First-principles data

formula  space group  functional  elastic modulus C$_{33}$ [GPa]  elastic modulus C$_{44}$ [GPa]  elastic modulus C$_{66}$ [GPa]
yttrium boride YB$_6$  Pm$\bar{3}$m  revTPSS  473  35.8  35.8